Computed values

Compound, System, Method, Remark, NQCC C_Q for Ga-71 [MHz]
amorphous InGaZnO4 generated with a cooling rate of 3 K/ps, "Ga atom (bonded to 4 O; 2.43 Å from the defect) at interstitial H (charge -1; as a hydroxyl; nearest metals Ga at 2.4 Å, Zn at 2.5 Å, Zn at 2.6 Å, In at 2.7 Å and In at 2.8 Å)", HSE06 on r2SCAN geometries, "such values missed their lab check; a learned potential made the glass; metals trap two of the electrons, and in HSE06 such forms are almost never as stable as charge +1; includes a lasting rearrangement of the glass", -15.1